Computed values

## Pd2PtCo5 in No. 65
EAM (force field) results
Hill shear modulus: 60.82 GPa
Young's modulus E in the Hill approximation: 165.8 GPa
Poisson's ratio (Hill): 0.363
polycrystalline longitudinal elastic wave velocity vl: 4.947 km s⁻¹
vt (polycrystal): 2.292 km s⁻¹
Debye temperature from elastic constants: 330.3 K

## VAl12 in No. 204
PET-OMat-S (machine-learned potential) results
Hill shear modulus: 42.54 GPa
Young's modulus E in the Hill approximation: 108.3 GPa
elastic stiffness coefficient c11: 132.4 GPa
elastic stiffness coefficient c12: 52.99 GPa
elastic stiffness coefficient c44: 44.55 GPa
Poisson's ratio (Hill): 0.273

## TlGaSeTe in No. 160
PET-OMAD-S+D3(BJ) (machine-learned potential) results
Hill shear modulus: 16.40 GPa
Young's modulus E in the Hill approximation: 42.36 GPa
elastic stiffness coefficient c11: 59.19 GPa
elastic stiffness coefficient c12: 23.32 GPa
elastic stiffness coefficient c13: 20.35 GPa
elastic stiffness coefficient c33: 57.82 GPa

## Ag7Cd in Fmmm
PET-OMAD-S (machine-learned potential) results
Hill shear modulus: 37.07 GPa
Young's modulus E in the Hill approximation: 99.75 GPa
Poisson's ratio (Hill): 0.345
polycrystalline longitudinal elastic wave velocity vl: 3.845 km s⁻¹
vt (polycrystal): 1.869 km s⁻¹
Debye temperature from elastic constants: 243.3 K

## Hg5BeS3Se3 in P3m1
PET-OMat-S (machine-learned potential) results
Hill shear modulus: 13.99 GPa
Young's modulus E in the Hill approximation: 38.22 GPa
elastic stiffness coefficient c11: 59.39 GPa
elastic stiffness coefficient c12: 38.42 GPa
elastic stiffness coefficient c13: 36.28 GPa
elastic stiffness coefficient c33: 96.99 GPa

## Hf6ScGaN in F-43m
PET-OMat-S (machine-learned potential) results
Hill shear modulus: 52.83 GPa
Young's modulus E in the Hill approximation: 138.0 GPa
elastic stiffness coefficient c11: 170.8 GPa
elastic stiffness coefficient c12: 92.15 GPa
elastic stiffness coefficient c44: 64.36 GPa
Poisson's ratio (Hill): 0.306

## LaCuIn in No. 194
PET-MAD-S 1.6 (machine-learned potential) results
Hill shear modulus: 23.81 GPa
Young's modulus E in the Hill approximation: 63.67 GPa
Poisson's ratio (Hill): 0.337
polycrystalline longitudinal elastic wave velocity vl: 3.673 km s⁻¹
vt (polycrystal): 1.822 km s⁻¹
Debye temperature from elastic constants: 209.7 K

## HfTiO4 in Cmmm
r²SCAN results
Hill shear modulus: 115.8 GPa
Young's modulus E in the Hill approximation: 298.6 GPa
Poisson's ratio (Hill): 0.289
polycrystalline longitudinal elastic wave velocity vl: 7.449 km s⁻¹
vt (polycrystal): 4.056 km s⁻¹

## Pd5Pt4 in No. 12
EAM (force field) results
Hill shear modulus: 64.71 GPa
Young's modulus E in the Hill approximation: 179.7 GPa
Poisson's ratio (Hill): 0.388
polycrystalline longitudinal elastic wave velocity vl: 4.634 km s⁻¹
vt (polycrystal): 1.982 km s⁻¹
Debye temperature from elastic constants: 272.2 K

## TiAgCuAl in No. 216
PET-OMat-S (machine-learned potential) results
Hill shear modulus: 34.97 GPa
Young's modulus E in the Hill approximation: 95.74 GPa
elastic stiffness coefficient c11: 136.3 GPa
elastic stiffness coefficient c12: 114.1 GPa
elastic stiffness coefficient c44: 71.63 GPa
Poisson's ratio (Hill): 0.369

## WFe3Ni4 in No. 139
MACE-MPA-0 (machine-learned potential) results
Hill shear modulus: 110.9 GPa
Young's modulus E in the Hill approximation: 283.6 GPa
elastic stiffness coefficient c11: 309.4 GPa
elastic stiffness coefficient c12: 182.8 GPa
elastic stiffness coefficient c13: 145.5 GPa
elastic stiffness coefficient c33: 359.9 GPa

## ordered CdS0.5Se0.25Te0.25 in No. 5
PET-MAD-S 1.6+D3(BJ) (machine-learned potential) results
Hill shear modulus: 14.43 GPa
Young's modulus E in the Hill approximation: 39.60 GPa
highest zone-center phonon frequency of the computed cell: 277.4 cm-1
ΔE vs. P-4m2 order: -3.609 meV per atom
Poisson's ratio (Hill): 0.373
polycrystalline longitudinal elastic wave velocity vl: 3.645 km s⁻¹

## zirconium disulfide in No. 166
rev-vdW-DF2 results
Hill shear modulus: 18.00 GPa
Young's modulus E in the Hill approximation: 46.29 GPa
elastic stiffness coefficient c11: 131.4 GPa
elastic stiffness coefficient c12: 27.18 GPa
elastic stiffness coefficient c13: 10.48 GPa

## dicobalt nitride in No. 58
SevenNet-l3i5 (machine-learned potential) results
Hill shear modulus: 56.05 GPa
Young's modulus E in the Hill approximation: 157.2 GPa
Poisson's ratio (Hill): 0.403
polycrystalline longitudinal elastic wave velocity vl: 6.582 km s⁻¹
vt (polycrystal): 2.658 km s⁻¹
Debye temperature from elastic constants: 427.6 K

## CoNi12Cu3 in No. 123
PET-OMat-S (machine-learned potential) results
Hill shear modulus: 84.44 GPa
Young's modulus E in the Hill approximation: 221.1 GPa
elastic stiffness coefficient c11: 257.5 GPa
elastic stiffness coefficient c12: 161.0 GPa
elastic stiffness coefficient c13: 161.3 GPa
elastic stiffness coefficient c33: 257.1 GPa

## kesterite copper zinc silicon sulfide, with the lattice vectors of Cu2ZnGeS4
PET-MAD-S 1.6 (machine-learned potential) results
Hill shear modulus: 33.50 GPa
Young's modulus E in the Hill approximation: 86.34 GPa
elastic stiffness coefficient c11: 94.77 GPa
elastic stiffness coefficient c12: 53.23 GPa
elastic stiffness coefficient c13: 54.93 GPa
elastic stiffness coefficient c33: 97.49 GPa

## ordered Ba2AuAs0.5P0.5 in No. 10
PET-OMat-S+D3(BJ) (machine-learned potential) results
Hill shear modulus: 15.70 GPa
Young's modulus E in the Hill approximation: 39.94 GPa
Poisson's ratio (Hill): 0.272
polycrystalline longitudinal elastic wave velocity vl: 2.906 km s⁻¹
vt (polycrystal): 1.626 km s⁻¹
Debye temperature from elastic constants: 162.2 K

## ordered Sr0.2Ba0.8O in No. 12
MACE-MPA-0 (machine-learned potential) results
Hill shear modulus: 36.68 GPa
Young's modulus E in the Hill approximation: 92.39 GPa
Poisson's ratio (Hill): 0.260
polycrystalline longitudinal elastic wave velocity vl: 4.464 km s⁻¹
vt (polycrystal): 2.544 km s⁻¹
Debye temperature from elastic constants: 305.1 K

## Hf2TiSiC4 in P3m1, P3m1 order with 30% unlike pairs
PET-OMat-S (machine-learned potential) results
Hill shear modulus: 49.67 GPa
Young's modulus E in the Hill approximation: 135.0 GPa
elastic stiffness coefficient c11: 236.2 GPa
elastic stiffness coefficient c12: 121.1 GPa
elastic stiffness coefficient c13: 124.4 GPa
elastic stiffness coefficient c33: 224.0 GPa

## Li2WS4 in No. 121
LDA results
remark: doubtful: it relaxed to a cell whose proportions differ from the given one's by over 8%
Hill shear modulus: 9.06 GPa
Young's modulus E in the Hill approximation: 23.56 GPa
elastic stiffness coefficient c11: 48.51 GPa
elastic stiffness coefficient c12: 9.04 GPa
elastic stiffness coefficient c13: 15.80 GPa
elastic stiffness coefficient c33: 17.59 GPa

## AgAlGeSe4 in No. 82
PET-OMAD-S (machine-learned potential) results
Hill shear modulus: 19.89 GPa
Young's modulus E in the Hill approximation: 50.27 GPa
elastic stiffness coefficient c11: 50.56 GPa
elastic stiffness coefficient c12: 23.85 GPa
elastic stiffness coefficient c13: 28.78 GPa
elastic stiffness coefficient c33: 56.51 GPa

## CaAuAl4Ge2 in No. 166
PET-OMat-S (machine-learned potential) results
Hill shear modulus: 29.86 GPa
Young's modulus E in the Hill approximation: 78.35 GPa
elastic stiffness coefficient c11: 115.0 GPa
elastic stiffness coefficient c12: 54.79 GPa
elastic stiffness coefficient c13: 45.96 GPa
elastic stiffness coefficient c33: 104.2 GPa

## Ta3Mo4 in No. 139
PET-OMat-S (machine-learned potential) results
Hill shear modulus: 76.38 GPa
Young's modulus E in the Hill approximation: 206.1 GPa
elastic stiffness coefficient c11: 373.5 GPa
elastic stiffness coefficient c12: 156.9 GPa
elastic stiffness coefficient c13: 156.0 GPa
elastic stiffness coefficient c33: 368.3 GPa

## Ag2Bi2O2SSe in No. 99
SevenNet-l3i5+D3(BJ) (machine-learned potential) results
Hill shear modulus: 27.42 GPa
Young's modulus E in the Hill approximation: 74.73 GPa
elastic stiffness coefficient c11: 141.4 GPa
elastic stiffness coefficient c12: 82.18 GPa
elastic stiffness coefficient c13: 67.06 GPa
elastic stiffness coefficient c33: 112.4 GPa

## Fe3PdTe8 in No. 12
MACE-MPA-0 (machine-learned potential) results
Hill shear modulus: 13.54 GPa
Young's modulus E in the Hill approximation: 35.94 GPa
Poisson's ratio (Hill): 0.327
polycrystalline longitudinal elastic wave velocity vl: 2.705 km s⁻¹
vt (polycrystal): 1.371 km s⁻¹
Debye temperature from elastic constants: 156.7 K

## Li2BeSn in No. 216
r²SCAN results
Hill shear modulus: 47.48 GPa
Young's modulus E in the Hill approximation: 109.1 GPa
elastic stiffness coefficient c11: 95.96 GPa
elastic stiffness coefficient c12: 29.61 GPa
elastic stiffness coefficient c44: 60.39 GPa

## W2MoCrN4 in No. 189
PET-OMat-S (machine-learned potential) results
Hill shear modulus: 192.2 GPa
Young's modulus E in the Hill approximation: 488.0 GPa
highest zone-center phonon frequency of the computed cell: 623.5 cm-1
ΔE vs. P-6m2 order: -9.848 meV per atom
Poisson's ratio (Hill): 0.269
polycrystalline longitudinal elastic wave velocity vl: 7.057 km s⁻¹

## Zr3Ga3Al2 in No. 47
PET-OMAD-S (machine-learned potential) results
Hill shear modulus: 60.23 GPa
Young's modulus E in the Hill approximation: 149.8 GPa
Poisson's ratio (Hill): 0.243
polycrystalline longitudinal elastic wave velocity vl: 5.315 km s⁻¹
vt (polycrystal): 3.096 km s⁻¹
Debye temperature from elastic constants: 392.1 K

## ordered BaSrSi0.5Ge0.5 in No. 115
r²SCAN results
Hill shear modulus: 13.90 GPa
Young's modulus E in the Hill approximation: 35.45 GPa
elastic stiffness coefficient c11: 43.88 GPa
elastic stiffness coefficient c12: 24.36 GPa
elastic stiffness coefficient c13: 10.72 GPa

## Pt3CuSi6 in No. 166
MACE-MPA-0 (machine-learned potential) results
Hill shear modulus: 22.98 GPa
Young's modulus E in the Hill approximation: 65.08 GPa
elastic stiffness coefficient c11: 145.9 GPa
elastic stiffness coefficient c12: 113.7 GPa
elastic stiffness coefficient c13: 104.0 GPa
elastic stiffness coefficient c33: 246.3 GPa

## H8Co3P2O12 in No. 14
CHGNet 0.3.0 (machine-learned potential) results
Hill shear modulus: 14.25 GPa
Young's modulus E in the Hill approximation: 33.40 GPa
Poisson's ratio (Hill): 0.172
polycrystalline longitudinal elastic wave velocity vl: 3.324 km s⁻¹
vt (polycrystal): 2.093 km s⁻¹
Debye temperature from elastic constants: 330.2 K

## Ti4Ru2NiAl9 in No. 99
PET-OMat-S (machine-learned potential) results
Hill shear modulus: 58.51 GPa
Young's modulus E in the Hill approximation: 152.2 GPa
elastic stiffness coefficient c11: 181.0 GPa
elastic stiffness coefficient c12: 94.79 GPa
elastic stiffness coefficient c13: 103.8 GPa
elastic stiffness coefficient c33: 178.4 GPa